[transition-state theory on r²SCAN+rVV10] one Ag atom adsorbed on clean p(2×2)-reconstructed Si(100) with asymmetric dimers (remark: this method missed its lab check on barriers): adatom hop rate per path along the easy diffusion direction at 25 °C = 14000 s⁻¹, adatom hop rate per path along the easy diffusion direction at 100 °C = 750000 s⁻¹, adatom hop rate per path along the easy diffusion direction at 250 °C = 6.9e+07 s⁻¹, adatom hop rate per path along the easy diffusion direction at 400 °C = 8.5e+08 s⁻¹